Simulation summary

Within LAK on r²SCAN geometries, an O atom (bonded to 3 Ga; 2.72 Å from the defect) at an O vacancy holding one H (charge -1; as H on metal; the missing O was bonded to 3 Ga; nearest metals Ga at 1.5 Å, Ga at 1.5 Å, Ga at 1.8 Å, Ga at 3.3 Å and Ga at 3.5 Å) in a-GaZnO (Ga:Zn = 5:1) (remark: such values missed their lab check; a learned potential made the glass; metals trap two of the electrons) is found to have a quadrupole coupling C_Q of ¹⁷O of 5.30 MHz.
An O atom (bonded to 2 In and 2 Zn; 2.52 Å from the defect) at an O vacancy holding one H (charge -1; as H on metal; the missing O was bonded to 2 In and 2 Zn; nearest metals Zn at 1.8 Å, In at 1.9 Å, In at 1.9 Å, Zn at 2.5 Å and Zn at 3.1 Å) in amorphous indium gallium zinc oxide with an atomic ratio of In:Ga:Zn = 5:1:6 was studied in LAK on r²SCAN geometries (remark: such values missed their lab check; a learned potential made the glass; the structure isn't a minimum in HSE06; metals trap two of the electrons, and in HSE06 such forms are almost never as stable as charge +1), where its quadrupole coupling C_Q of ¹⁷O equals 1.35 MHz.
Within DD-r²SCAN, C on Si's site next to P on Si's site in 4H-SiC in P63mc (on the quasi-cubic site of Si and the quasi-cubic site of Si, net spin 0 μB at charge +1 and 1 μB at charge 0) (remark: one charge is never the lowest (negative U); from an extrapolated curve; such barriers missed their lab check, and real ones can be far lower) is found to have a classical capture barrier from the configuration-coordinate curves (electron capture at charge +1) of 0.19 eV, a Marcus capture barrier (electron capture at charge +1) of 0.09 eV and a Marcus capture barrier (hole capture at charge 0) of 0.71 eV.
Within PBEsol on HSE06 geometries, Al on La's site next to a vacancy of O in hexagonal La2O3 in P-3m1 (charge -2, spin 1, on the O site with 4 La at a mean 2.39 Å, about C1 symmetry, nucleus: La with 7 O at 2.32 to 2.78 Å, 3.84 Å from the atom with the most spin) (remark: the ground state is unsure; probably depends on the cell's size) is found to have a net spin on the atom (in its Voronoi cell) of 0.015 electrons.
Within LDA + Kubo-Greenwood on PBEsol geometries, randomly placed Al atoms on Ni sites in trinickel aluminide in #221 (Mott two-current model, 5.8 in every 100 lattice sites, equivalent to 8% of Ni sites, spins initialized ferromagnetically, lattice vibrations neglected, direction-averaged) (remark: the extrapolation to zero broadening is over 20% unsure; spin mixing could raise it; spin-orbit coupling, which is left out, would probably raise it; any ferromagnetism of this host is weak, and may not be real) is found to have a residual resistivity of 50.3 μΩ cm and a residual resistivity per defect concentration of 8.7 μΩ cm per % of sites.
Within r²SCAN+rVV10//rev-vdW-DF2, H<sub>2</sub>O on the Ru(10-15) surface at a 2,3-dimethyl-1,3-butadiene precoverage of 1.2 molecules nm⁻² (1.69 nm² cell, dmbd: 2,3-dimethylbutadiene) (remark: the same calculation in rev-vdW-DF2 missed its lab check on clean surfaces) is found to have an adsorption energy (negative if bound) of -0.96 eV.
Within HISS, a substitutional S at the N dangling-bond site (two Si neighbours) close to the Si<sub>3</sub>N<sub>4</sub>/GaN polar-face interfaces (a-Si<sub>3</sub>N<sub>4</sub>/GaN(0001) Ga-face, interface 1, 2.7 Å into the a-Si<sub>3</sub>N<sub>4</sub>) (remark: one site in one model; shallow levels aren't counted) is found to have a stable charge with the Fermi level at the VBM of GaN of 2 e and a stable charge with the Fermi level at the CBM of GaN of 0.00 e.
The reaction Ga* + DME(g) → Ga(DME)* (DME = 1,2-dimethoxyethane) at a top Ga atom (originally bonded to 5 F) on five-coordinate site of GaF<sub>3</sub>(01-12) (2.01 nm² slab cell) was studied in RPBE//r²SCAN+rVV10 (remark: not checked against measurements), where its reaction energy of the ligand's uptake equals 0.17 eV.
Within r²SCAN+rVV10, one NO molecule in porous organosilicate glass (SiCOH) with two methyl groups to three Si (modelled as Si27C18O45H54) (at one cell's lowest site, centred 2.78 Å from the nearest atom of the undisturbed glass, closest contact O to H 2.70 Å) (remark: not checked against measurements; the glass is a bond-switching model; the search can miss sites where the gas takes an electron or reacts) is found to have a solution energy (from the free gas, negative if bound) of -0.26 eV and a zero-point correction to the solution energy of 0.02 eV.
Within HSE06 on r²SCAN geometries, cubic In<sub>2</sub>O<sub>3</sub> (space group Ia-3) in which Sb replaces 3.12% of the In atoms (9.5×10²⁰ cm⁻³) (periodic neutral impurity centers of point group -3, first coordination shell of 6 O, pristine r2SCAN lattice vectors, non-SOC calculation) (remark: not checked against measurements; another form is close in energy, and other methods may prefer it) is found to have a band velocity relative to the undoped band's (corrected for the array's band folding, at the Fermi surface) of 1.03, a spectral weight kept by the unfolded band (at the Fermi surface) of 84 %, a share of the band on Sb (at the Fermi surface) of 6.8 % and a share of the band on the replaced atom before doping (at the Fermi surface) of 1.7 %.
The complex formed by the oxygen self-interstitial and titanium on the zirconium site in baddeleyite (zirconium dioxide) (spin-1/2 center with charge +1 and roughly C1 symmetry) was studied in DD-PBE0 on HSE06 geometries, where its net spin on all the O atoms equals 1.03 electrons, its net spin on all the Ti atoms equals -0.01 electrons and its net spin on all the Zr atoms equals -0.02 electrons.
Within PBEsol, the band of the O-H stretch of hydrogen-bonded OH bonded to Si (the higher in wavenumber of 2 such; one mode per cell) at the reacting site after the step Si-O-H* + HfCl4 → Si-O-HfCl3* + HCl (earlier: SiCl4 binds at O-H and loses Cl as HCl, then H2O replaces the grafted group's Cl with OH, releasing HCl (three times)) on hydroxylated (101) face of α-cristobalite SiO<sub>2</sub> with 4.9 OH nm⁻² present as single silanols (1.6 nm² per periodic cell) (remark: the product may have lower forms) is found to have a mean length of the stretching bonds of 0.998 Å.
Within PBEsol on r²SCAN geometries, a recoiling Ga atom in gallium antimonide in #216 (PKA coordinated by 4 Sb, 144-atom supercell, 0 K, recoil direction [-1 0.15 0.55], 46° from the direction to a bonded neighbor, impact parameter 1.2 Å with the Sb atom 4.9 Å ahead, single trajectory, PKA energy 24.8 eV) (remark: not checked against measurements; the atoms were still rearranging at a trajectory's end) is found to have an energy stored in the relaxed damage of 1.22 eV.
Within r²SCAN+rVV10, the etch step (*Ge)(*Si)(*SiF)GeF + HF(g) → (*Ge)(*Si)GeF2 + *SiHF (HF breaking the Ge-Si dimer bond) on Si0.5Ge0.5(100)-(2×1), with one F on each dimer atom (at the Ge that starts bonded to F at 1.75, Si at 2.40, Si at 2.47 and Ge at 2.44 Å, whose 2.47 Å bond breaks, 1.22 nm² cell) (remark: one random arrangement of the alloy) is found to have a zero-point correction to the activation barrier (from the adsorbed state) of -0.08 eV, a zero-point correction to the transition-state energy (relative to the separated reactants) of 0.00 eV, a zero-point correction to the adsorption energy before reaction of 0.07 eV and a zero-point correction to the reaction energy (from the separated reactants to the product) of 0.02 eV.
a-InZnO (In:Zn = 1:1) (free of defects) was studied in HSE06 on r²SCAN geometries (remark: such values missed their lab check; a learned potential made the glass), where its mean size of the quadrupole coupling C_Q of ⁶⁷Zn (highest of 7 quenched samples) equals 23.2 MHz and its scatter (1σ) of the mean size of the quadrupole coupling C_Q of ⁶⁷Zn (over 7 quenched samples) equals 1.4 MHz.
Within r²SCAN+rVV10, the reaction Hf-O + H2 → Hf-H + H-O of one molecule with one Hf-O bond in a-Hf<sub>2</sub>Si<sub>2</sub>O<sub>5</sub>N<sub>2</sub> (at one 2.17 Å bond picked as typical, with the attacked Hf bonded to 6 O and 1 N, and the leaving O to 1 Si and 2 Hf at angles of 98° and 121° to the bond, at the transition state) (remark: a learned potential made the glass; other bonds change too; the attacked bond doesn't fully break) is found to have a Bader charge of the attacked Hf of 2.53 e, a Bader charge of the leaving O of -1.47 e, a Bader charge of the molecule's attacking H of -0.53 e and a Bader charge of the transferred H of 0.55 e.